| Compound | Space group | Theory | Remark | Result |
|---|---|---|---|---|
| InFeSc₂ | P4/mmm | PET-OMat-S (machine-learned potential) | - | G_VRH 43.64 GPa; Hill-averaged Young's modulus 111.2 GPa; elastic stiffness c11 153.9 GPa; elastic stiffness c12 41.09 GPa; elastic stiffness c13 60.77 GPa; elastic stiffness c33 110.8 GPa |
| Ti₃HfP₂ | I4mm | SevenNet-0 (machine-learned potential) | - | G_VRH 61.98 GPa; Hill-averaged Young's modulus 163.3 GPa; elastic stiffness c11 200.7 GPa; elastic stiffness c12 130.9 GPa; elastic stiffness c13 102.5 GPa; elastic stiffness c33 269.6 GPa |
| GaLaTeSe | Pm | DFT-PBEsol | - | G_VRH 33.87 GPa; Hill-averaged Young's modulus 84.89 GPa; νH 0.253; longitudinal sound velocity vl (polycrystalline) 3.944 km/s; transverse sound velocity vt of the polycrystalline aggregate 2.267 km/s; Debye characteristic temperature from elastic data 252.5 K |
| Sr4Ag3AuBi4 | P-43m | AM05 | - | G_VRH 20.62 GPa; Hill-averaged Young's modulus 53.51 GPa; frequency of the highest optical mode at Γ in the computed cell 140.0 cm^-1; formation energy referenced to the F4̄3m phases of SrAuBi and SrAgBi 1.600 meV per atom; νH 0.297; longitudinal sound velocity vl (polycrystalline) 3.011 km/s |
| Ga₂Cs₂As₂O | C2/m | DFT-r2SCAN | - | G_VRH 20.69 GPa; Hill-averaged Young's modulus 50.81 GPa; νH 0.228; longitudinal sound velocity vl (polycrystalline) 3.409 km/s; transverse sound velocity vt of the polycrystalline aggregate 2.024 km/s; Debye characteristic temperature from elastic data 222.9 K |
| Sn₂Ti₂ZrHfS₁₂ | P1 | PET-OMat-S+D3(BJ) (machine-learned potential) | - | G_VRH 23.61 GPa; Hill-averaged Young's modulus 59.16 GPa; frequency of the highest optical mode at Γ in the computed cell 355.6 cm^-1; formation energy referenced to the Cm phases of HfTiSnS₆ and ZrTiSnS₆ 0.064 meV per atom; νH 0.253 |
| BiSbAsP | P1 | MACE-MPA-0 (machine-learned potential) | - | G_VRH 14.58 GPa; Hill-averaged Young's modulus 38.48 GPa; frequency of the highest optical mode at Γ in the computed cell 226.2 cm^-1; formation energy referenced to the Pm phases of BiSbAs₂ and BiSbP₂ 3.482 meV per atom; νH 0.319; longitudinal sound velocity vl (polycrystalline) 2.864 km/s |
| Pd7Ag6 | R-3m | DFT-PBEsol | - | G_VRH 33.51 GPa; Hill-averaged Young's modulus 93.42 GPa; elastic stiffness c11 217.6 GPa; elastic stiffness c12 125.7 GPa; elastic stiffness c13 98.44 GPa; elastic stiffness c33 240.9 GPa |
| HfBaAs₂O₈ | P3̄ | MACE-MPA-0 (machine-learned potential) | - | G_VRH 19.68 GPa; Hill-averaged Young's modulus 49.83 GPa; elastic stiffness c11 66.85 GPa; elastic stiffness c12 6.85 GPa; elastic stiffness c13 30.55 GPa; elastic stiffness c33 51.11 GPa |
| NiCoGeSi | Pmm2 | PET-OMat-S (machine-learned potential) | doubtful: it relaxed to a cell whose proportions differ from the given one's by over 8% | G_VRH 46.95 GPa; Hill-averaged Young's modulus 128.6 GPa; νH 0.370; longitudinal sound velocity vl (polycrystalline) 5.550 km/s; transverse sound velocity vt of the polycrystalline aggregate 2.522 km/s; Debye characteristic temperature from elastic data 366.9 K |
| Zr₃GeO₈ | P4̄3m | DFT-HSE06 | - | G_VRH 101.1 GPa; Hill-averaged Young's modulus 266.0 GPa; νH 0.316; longitudinal sound velocity vl (polycrystalline) 7.834 km/s; transverse sound velocity vt of the polycrystalline aggregate 4.065 km/s; Debye characteristic temperature from elastic data 614.1 K |
| Hg₅Se₂Te₃ | Imm2 | Stillinger-Weber (force field) | - | G_VRH 15.85 GPa; Hill-averaged Young's modulus 42.61 GPa; frequency of the highest optical mode at Γ in the computed cell 208.5 cm^-1; νH 0.345; longitudinal sound velocity vl (polycrystalline) 2.860 km/s; transverse sound velocity vt of the polycrystalline aggregate 1.393 km/s |
| ScGe₂TaO₈ | I4̄m2 | SevenNet-0+D3(BJ) (machine-learned potential) | - | G_VRH 79.59 GPa; Hill-averaged Young's modulus 211.5 GPa; elastic stiffness c11 351.2 GPa; elastic stiffness c12 98.62 GPa; elastic stiffness c13 137.8 GPa; elastic stiffness c33 416.5 GPa |
| Cs2CuAuCl6 | I4/mmm | MACE-MPA-0 (machine-learned potential) | - | G_VRH 6.62 GPa; Hill-averaged Young's modulus 17.09 GPa; elastic stiffness c11 24.33 GPa; elastic stiffness c12 13.04 GPa; elastic stiffness c13 4.06 GPa; elastic stiffness c33 31.37 GPa |
| Ag₄HfMg₅ | P4/mmm | PET-OMAD-S (machine-learned potential) | - | G_VRH 29.42 GPa; Hill-averaged Young's modulus 77.25 GPa; elastic stiffness c11 94.59 GPa; elastic stiffness c12 51.73 GPa; elastic stiffness c13 62.43 GPa; elastic stiffness c33 78.16 GPa |
| CuPdHf | P4/mmm | MACE-MPA-0 (machine-learned potential) | - | G_VRH 59.54 GPa; Hill-averaged Young's modulus 156.6 GPa; elastic stiffness c11 182.7 GPa; elastic stiffness c12 133.2 GPa; elastic stiffness c13 96.27 GPa; elastic stiffness c33 258.3 GPa |